Simulation summary

Hf$_2$TiMoN$_2$ in Amm2, O substituting for N (next to 4 Hf, 1 Mo and 1 Ti), on 1 of 8 sublattice sites by HSE03 -> mean density of states in a window of roughly ±0.4 eV centred on E$_F$ 0.419 states/eV per atom
SnGe11 in Pm, Sb substituting for Ge (site 1 of 11), 1 in 44 by GFN1-xTB (tight binding) -> mean density of states in a window of roughly ±0.4 eV centred on E$_F$ 0.159 states/eV per atom